Q: What does r2SCAN+SOC give for triclinic ordered SnSe1.5S0.5 (space group P-1, #2) (remark: The undoped crystal's own electrons and holes change the coefficient by 10 μV/K or more up to 10¹⁸ per cm³ at 600 K and up to 10¹⁹ at 900 K, and the second set's often at heavier doping and lower temperature too. Those values, of which some even have their sign reversed, hang on the gap, and on giving electrons and holes the same relaxation time. r2SCAN usually makes a gap too narrow. HSE06 gives these bands a gap of 1.06 eV)?
A: The intrinsic thermopower along the most conductive direction at 600 K is -392 uV/K, the intrinsic thermopower along the most conductive direction at 900 K is -302 uV/K, the Seebeck coeff. (intrinsic, 2nd most conductive direction, 600 K) is -454 uV/K, the Seebeck coeff. (intrinsic, 2nd most conductive direction, 900 K) is -349 uV/K, the undoped Seebeck coefficient along the third-best conducting direction at 600 K is -268 uV/K and the undoped Seebeck coefficient along the third-best conducting direction at 900 K is -193 uV/K.